rev-vdW-DF2 predicts that CH3CH(CH3)OH adsorbed on Ir(111) precovered with 2.5 Me-amd per nm² (1.61 nm² cell, Me-amd: N,N'-dimethylacetamidinate) (remark: this method missed its lab check on clean surfaces; the clean surface's cell may differ in width; it binds differently on the clean surface) has an adsorption energy penalty vs. the clean surface (positive = weaker binding) of 0.10 eV. r2SCAN gives an O self-interstitial neighboring Al replacing Y in cubic yttrium oxide (charge +2, C1 symmetry, local vibrational mode: the 2nd highest of 3) (remark: its lab check passed, but had no case like this) a harmonic ¹⁶O → ¹⁸O isotope shift for the defect O atom of -9.4 cm-1. PW6B95-D3(BJ)//ωB97X-D3(BJ) predicts that the PtCl2(CO)···HF precursor complex on the gas-phase oxidative-addition pathway to PtHCl2F(CO) (singlet) (remark: not checked against measurements) has an enthalpy relative to the separated reactants at 298 K of -69.3 kJ mol⁻¹. r2SCAN gives an O atom (bonded to 3 Ga at 1.85 to 1.91 Å) (the lower in coupling of 2 such) in amorphous ternary oxide containing gallium and zinc in a mole ratio of 5 to 1 (no defects, quench #6) (remark: such values missed their lab check; a learned potential made the glass) a nuclear quadrupole coupling constant C_Q of ¹⁷O of 5.72 MHz and a quadrupolar asymmetry parameter η<sub>Q</sub> of 0.28. harmonic transition-state theory on r2SCAN+rVV10//rev-vdW-DF2 predicts that the reaction Mo((CH3)3CN)2(N(CH3)2)2* → Mo(CH3C(CH2)(CH3)N)((CH3)3CN)(N(CH3)2)2* + H* on Mo(321) precovered with 7.8 H per nm² (surface cell area 1.67 nm²) (remark: the same calculation in rev-vdW-DF2 missed its lab check on clean surfaces' barriers; may be too fast, as any rise to the separated fragments isn't counted) has a log10(k<sub>f</sub>/s⁻¹) at 200 °C of 7.1, a log10(k<sub>f</sub>/s⁻¹) at 300 °C of 8.0, a log10(k<sub>f</sub>/s⁻¹) at 400 °C of 8.7 and a decadic logarithm of the reactive sticking coefficient at 300 °C in the absence of blocking by the layer of 0.0. B3LYP-D4/C-PCM with no outer waters predicts that the [Co(C<sub>2</sub>H<sub>3</sub>N<sub>3</sub>)<sub>2</sub>(H<sub>2</sub>O)<sub>4</sub>]³⁺ complex in water (octahedral, singlet, ligand bound by 2 ring N, protonated at ring N ×2; ligand, in any protonation state: 1,2,4-triazole) has an internuclear distance between the most positively charged H and the O bonded to it of 0.975 Å, a ZPE of 606.1 kJ mol⁻¹ and a CN(Co) of 6. r2SCAN molecular dynamics predicts that one impact of a neutral 35 eV Ar atom on GaN(0001) with θ(Cl) = 3/4 ML, 1 ML being one per top Ga (incident at 0° to the surface normal, trajectory 1.42 Å from Cl (height 1.8 Å above the top) and 0.16 Å from Ga (depth 0.1 Å below the top), 0 K slab) (remark: the total energy wasn't well conserved; one trajectory, not a mean) has a residual kinetic energy of the retained atoms when the run ends at 352 fs of 8.54 eV, a ΔE<sub>pot</sub>(t<sub>end</sub> = 352 fs) of 15.00 eV and a heat carried away to the surrounding material via damping during the entire 352 fs simulation of 6.22 eV. rev-vdW-DF2 predicts that CoF<sub>2</sub>(a) → CoF(a) + F(a) on CoSi<sub>2</sub>(110)-Co/Si (remark: this method puts whole depositions too far uphill) has a surface reaction energy ΔE, each adsorbate in its own cell of -0.96 eV. RPBE predicts that off-center O_Ru in Ru<sub>2</sub>Si (Pnma, No. 62) (4c Ru position, closest atom Si at 2.44 Å) (remark: not checked against measurements) has a formation energy relative to the most stable O site in the extreme Ru-rich limit, where a native defect has zero formation energy of 0.56 eV, a formation energy relative to the most stable O site in the extreme Si-rich limit, where a native defect has zero formation energy of 0.14 eV and a formation energy relative to the most stable O site, at the midpoint of the chemical potential range of 0.24 eV. HSE06 gives Ir replacing Si in 4H-silicon carbide (4H polytype, charge -1, spin 1, on the hexagonal site of Si, about Cs symmetry, nucleus: C with 4 Si at 1.88 to 1.90 Å, 4.75 Å from the atom with the most spin) (remark: the ground state is unsure) a principal ¹³C hyperfine coupling constant of smallest magnitude of 9.27 MHz, a middle principal component of the carbon-13 HFC tensor (ordered by magnitude) of 9.36 MHz, a largest-magnitude principal value of the ¹³C hyperfine tensor of 12.3 MHz and a core polarisation term of the ¹³C isotropic HFCC of -0.79 MHz. RPBE on r2SCAN geometries predicts that one impact of a neutral 25 eV Kr atom on initially bare Si(100), with buckled dimers (p(2×2)), after adding 13.5 F per nm² (incident along the normal, aimed at a point 0.1 Å from the highest Si atom, on a line that passes 1.30 Å from F 0.8 Å above the top and 1.50 Å from F 0.6 Å above the top, slab at 0 K, at the moment of the greatest force on the projectile) (remark: not checked against measurements; one trajectory, not a mean) has a P.E. w.r.t. the resting slab and a non-interacting projectile of 10.76 eV. r2SCAN+rVV10 predicts that the reaction Si-Si + HCl → Si-Cl + H-Si of one molecule with one Si-Si bond in amorphous Si<sub>44</sub>O<sub>66</sub> cell representing SiOₓ at x = 1.5 (one 2.3 Å bond screened for low saddle-point energy, nearest neighbours 2 O plus 2 Si for the attacked Si and 3 O plus 1 Si for the leaving Si, whose remaining bonds lie 107°, 108° and 116° from this one) (remark: this method missed its lab check on reaction energies; the glass is a bond-switching model) has an energy of reaction from the separated gas molecule and glass, negative when energetically favored of -0.27 eV.